Simulation summary

LAK predicts that one W atom replacing Mo in the Mo(110)/a-Al<sub>2</sub>O<sub>3</sub>/Mo(110) structure with 6.2 added O per nm² (in the electrode's outer plane at interface 1, at a site bonded to 6 Mo + 3 O, 8.9×10¹³ per cm²) (remark: one site in one model) has a Bader charge of the W atom of 0.62 e.